ωB97M-V/SMD//B3LYP-D4 with 12 explicit outer waters and a learned potential's vibrations run on the aqueous conversion of [WO(H3SiO4)(OH)2(H2O)2] (octahedral, doublet, ligand bound by 1 O, protonated at O ×3) to [WO(H3SiO4)(OH)2(H2O)] (square pyramidal, doublet, ligand bound by 1 O, protonated at O ×3), balanced by liquid water; ligand, in any protonation state: silicate (remark: not checked against measurements; unsure by about 10 kJ/mol) finished: ΔG° at 25 °C = 20.0 kJ mol⁻¹